Calculated properties

[r2SCAN] ZnIr2Y3 (#123): states at the Fermi level = 0.52 per eV per atom
[r2SCAN] LaCu2Ag (Cmcm): reflectance (450 nm) = 48 %, reflectance (550 nm) = 53 %, reflectance (633 nm) = 65 %, reflectance (650 nm) = 67 %
[r2SCAN] Sn2RhMgLa (#129): bulk modulus = 77 GPa
[r2SCAN] Ga4IrNiSc2 (#38): states at the Fermi level per eV per atom of its element (Sc 3d) = 0.79, states at the Fermi level per eV per atom of its element (Ni 3d) = 0.42, states at the Fermi level per eV per atom of its element (Ir 5d) = 0.40, states at the Fermi level per eV per atom of its element (Ga 4s) = 0.032, states at the Fermi level per eV per atom of its element (Ga 4p) = 0.31